Compound & Symmetry & Theory & Excess enthalpy over a mechanical mixture of P4/mmm MoNi3Al2 and P4/mmm MoCo3Al2 [meV per atom] & Poisson's ratio (Voigt–Reuss–Hill average) & Polycrystalline longitudinal sound velocity [km/s] & Isotropic aggregate V_S [km/s] & Θ_D (elastic) [K] \\
\hline
Al2Ni2CoMo & I4/mmm, No. 139 & DFT (PBEsol) & 9.754 & 0.317 & 6.436 & 3.332 & 485.8 \\